First-principles data

Crystal  Symmetry  Case  Theory  Calculated lowest direct bandgap [eV]  experimental value
Sr$_{2}$BaBN$_{3}$  P4/mmm  -  HSE  1.002  -
InAl3AsSb3  R3m  -  evGW@r²SCAN  0.685  -
LuHAt$_{2}$  P6$_{3}$/mmc  -  HSE06+D3  3.616  -
SO2  P21  -  HSE06+D3  4.938  -
Ga$_{2}$GeSe  I$\bar{4}$2d  P = 4 GPa  MN12-L  1.050  -
anatase (TiO$_{2}$)  -  (001)-plane biaxial strain: -1.6%  GGA-PBEsol  2.535  unstrained TiO2 (anatase, I41/amd): smallest direct gap 3.5 eV
orthorhombic SiS$_{2}$  Ibam  ε = +3% along [100], all other strain components zero  HSE06+D3  4.520  -
Sc3AlN4  C2/m  +0.75% biaxial strain in the (001) plane  LAK  1.886  -